LaCuZn₁₁ (C2/m) by r2SCAN => width of the hyperbolic region 0.00 eV, average interband ε₂ between 800 and 2500 nm 48
Y5IrAu4 (P4/mmm) by r2SCAN => width of the hyperbolic region 0.00 eV, average interband ε₂ between 800 and 2500 nm 25
YZn4Ga2 (Cmmm) by r2SCAN => width of the hyperbolic region 0.00 eV, average interband ε₂ between 800 and 2500 nm 32
SrAgTe2 (I4/mmm) by r2SCAN+rVV10 => width of the hyperbolic region 1.48 eV, average interband ε₂ between 800 and 2500 nm 2.8
Y₄IrCu₃ (Pmm2) by r2SCAN => width of the hyperbolic region 0.00 eV, average interband ε₂ between 800 and 2500 nm 40
NiRu2 (Cmcm) by r2SCAN => width of the hyperbolic region 0.00 eV, average interband ε₂ between 800 and 2500 nm 86
CaSc₅Pd₆ (Cmmm) by r2SCAN => width of the hyperbolic region 0.00 eV, average interband ε₂ between 800 and 2500 nm 17
Sc₅GeTe₅ (C2/m) by r2SCAN+rVV10 => width of the hyperbolic region 0.00 eV, average interband ε₂ between 800 and 2500 nm 5.1
Sc₅Se₈ (C2/m) by r2SCAN+rVV10 => width of the hyperbolic region 0.00 eV, average interband ε₂ between 800 and 2500 nm 4.4
La4Ni2Zn3 (P2/m) by r2SCAN => width of the hyperbolic region 0.00 eV, average interband ε₂ between 800 and 2500 nm 46
YZr₂Rh (Immm) by r2SCAN => width of the hyperbolic region 0.00 eV, average interband ε₂ between 800 and 2500 nm 37
Ti₄CBi₂N (P3̄m1) by r2SCAN => width of the hyperbolic region 0.00 eV, average interband ε₂ between 800 and 2500 nm 35
Fe₂Co₃ (C2/m) by r2SCAN => width of the hyperbolic region 0.00 eV, average interband ε₂ between 800 and 2500 nm 19
Mg₆IrZn₅ (P2/m) by r2SCAN => width of the hyperbolic region 0.00 eV, average interband ε₂ between 800 and 2500 nm 68
SmRe2 (P63/mmc) by r2SCAN => width of the hyperbolic region 0.00 eV, average interband ε₂ between 800 and 2500 nm 65
Zr₆Rh₅Pt (Immm) by r2SCAN => width of the hyperbolic region 0.00 eV, average interband ε₂ between 800 and 2500 nm 42
Ta₂PdPt (Cmmm) by r2SCAN => width of the hyperbolic region 0.00 eV, average interband ε₂ between 800 and 2500 nm 34
Sc₅Rh₄Pd (P4/mmm) by r2SCAN => width of the hyperbolic region 0.00 eV, average interband ε₂ between 800 and 2500 nm 33
YPt₂Ag (P4/mmm) by r2SCAN => width of the hyperbolic region 0.00 eV, average interband ε₂ between 800 and 2500 nm 25
BaAu2Sn2 (I4/mmm) by r2SCAN => width of the hyperbolic region 0.00 eV, average interband ε₂ between 800 and 2500 nm 23
LiAg₅Br₈ (I4̄) by r2SCAN+rVV10 => width of the hyperbolic region 0.00 eV, average interband ε₂ between 800 and 2500 nm 4.8
Y₂Pd₄ZnAl₃ (P4̄m2) by r2SCAN => width of the hyperbolic region 0.00 eV, average interband ε₂ between 800 and 2500 nm 32
SrAu₂ZnIn (I4̄m2) by r2SCAN => width of the hyperbolic region 0.00 eV, average interband ε₂ between 800 and 2500 nm 29
Ca₃LaIr₂ (C2/m) by r2SCAN => width of the hyperbolic region 0.00 eV, average interband ε₂ between 800 and 2500 nm 32